Computed values

Compound & System & Functional & Remark & Result \\
\hline
NH$_{2}$/NH-terminated a-Si$_{3}$N$_{4}$ (4.3 NH$_{2}$ nm⁻², 4.3 NH nm⁻²) & etch step (*N)2SiF2 + HF(g) → (*N)SiF3 + *NH (HF breaking the Si-N back bond, with a neighbouring group of the surface as the proton's relay; once the site has reacted with 1 HF), Si site with initial bond lengths Si-F 1.59, 1.61 Å and Si-N 1.73, 1.75 Å, breaking the 1.73 Å bond, 1.16 nm² cell & r2SCAN+rVV10 & a proton is already shared or passed in the adsorbed state; one patch of a glass that a learned potential made; one site of one small amorphous model; the surface is metastable, as it has a lower form & ZPE correction to E$_{a}$ (adsorbed state → TS) -0.04 eV; ZPE correction to the reactant adsorption energy 0.07 eV \\
α-cristobalite SiO$_{2}$(101) with 4.9 single Si-OH groups per nm² & reaction O-Zr(C5H5)(NMe2)2* + O3 → O-Zr(C5H5)(NMe2)(NMeCH2-OOOH)* (oxidant's insertion; following O-H* + ZrCp(NMe2)3 → O-Zr(C5H5)(NMe2)2* + HNMe2; the grafted Zr is bonded to one O of the surface), 1.63 nm² simulation cell & r2SCAN+rVV10 & an electron probably moves on adsorption; the surface has already gained unpaired spins & zero-point vibrational energy (ZPVE) correction to the barrier height, measured from the adsorbed state -0.06 eV \\
otherwise unpassivated Ge(001)-(2×1) & reaction GaCH3* → Ga* + CH3* (decomposition of an adsorbed fragment; the group's CH3 moves to a surface Ge atom that is three or more bonds from its site) bridging neighbouring atoms of two dimers in one row (Ge and Ge), 2.56 nm² simulation cell & r2SCAN+rVV10 & - & zero-point correction to the activation barrier -0.02 eV; change in the calculated reaction energy on including ZPE 0.02 eV \\
(001) surface of monoclinic HfO$_{2}$, hydroxylated with 7.6 bridging OH per nm² & reaction O-AlMeCl* + H2O → O-AlCl(OH)* + CH4 (co-reactant's ligand exchange; following O-H* + AlMe2Cl → O-AlMeCl* + CH4; the grafted Al is bonded to two O and one OH of the surface), computational cell spanning 1.06 nm^2 & r2SCAN+rVV10 & - & ΔZPE (adsorbed reactants → transition state) -0.12 eV; vibrational zero-point contribution to the saddle-point energy relative to the reactants at infinite separation 0.01 eV; zero-point energy correction to the adsorption energy before reaction 0.13 eV; zero-point energy correction to the reaction energy (separated reactants to separated products) 0.06 eV \\